{"formula": "α-MoNiO4", "case": "N substituting for O (site 3 of 5), x_N = 3.12%", "xc": "r²SCAN", "unit-cell parameter a [Å]": 9.515, "cell length b [Å]": 8.743, "c [Å]": 7.635, "mean dopant-site bond length (CN = 4) [Å]": 2.044, "lattice volume change on a per-atom basis [%]": -0.377}
{"formula": "Au2NiFe", "sg": "P4mm", "case": "neutral Au vacancy (next to 8 Au, 1 Fe and 4 Ni), cell size N_atoms = 32", "xc": "HISS", "remark": "doubtful: the run may have ended in a false, metastable or unconverged electronic or spin state", "electronic DOS in a window of about ±0.4 eV centered on the Fermi energy [states/eV per atom]": 0.270, "spin polarization near the Fermi level [%]": -22.27, "total spin moment ms of the cell [μ_B]": 34.05, "maximum site-projected spin moment [μ_B]": 3.524}
{"formula": "ScRbS2O8", "sg": "P-3", "case": "neutral H interstitial defect, cell size N_atoms = 36", "xc": "GGA-PBEsol", "total spin moment ms of the cell [μ_B]": 1}
{"formula": "(10-10) AlZnPd4Zr2 surface", "sg": "P-3m1", "case": "t_film = 11.1 Å", "xc": "HSE", "electronic DOS in a window of about ±0.2 eV centered on the Fermi energy [states/eV per atom]": 0.440}
{"formula": "FeVO4", "sg": "Pnc2", "case": "Ti substituting for Fe, 1 in 4", "xc": "HSE", "remark": "not the ground state; doubtful: it includes the strain energy of another functional's geometry", "substitution energy E_sub [eV]": -4.3}
{"formula": "MoTi3C4", "sg": "I4/mmm", "xc": "GGA-PBEsol", "atomic volume [A^3/atom]": 10}
{"formula": "Ga2CdZnCu2S6", "sg": "P1", "xc": "PET-OMat-S (machine-learned potential)", "GH [GPa]": 29.82, "VRH Young's modulus [GPa]": 78.01, "frequency of the highest optical mode at Γ in the computed cell [cm⁻¹]": 348.8, "ΔH_mix relative to CuCdGaS3 (Cm) and CuZnGaS3 (Cm) [meV per atom]": -1.026, "Poisson's ratio νH in the Hill approximation": 0.308, "polycrystalline longitudinal sound velocity [km/s]": 4.983}
{"formula": "InAl4Sb5", "sg": "I-4m2", "case": "(100) surface, 4.4 Å film", "xc": "HISS+SOC", "remark": "doubtful: it includes the strain energy of another functional's geometry", "specific surface energy [J/m^2]": 0.5}